First-principles data

When tetragonal Hf$_2$Ni (I4/mcm) is calculated with PET-OMat-S (machine-learned potential) (remark: without LO-TO splitting), the ω$_{max}$(Γ) is 224 cm^-1.
When orthorhombic Li$_2$SnGeTe$_4$ (Fmm2) is calculated with optB88-vdW, the formation energy from the elements is -0.46 eV atom⁻¹.
We ran PBEsol on delafossite AgAlO$_2$ (R$\bar{3}$m) and found that its incompressibility is 171 GPa.
When NaAsS2 (C2/c) is calculated with AM05 (remark: doubtful: it includes the strain energy of another functional's geometry), the formation energy from the elements is -0.55 eV atom⁻¹.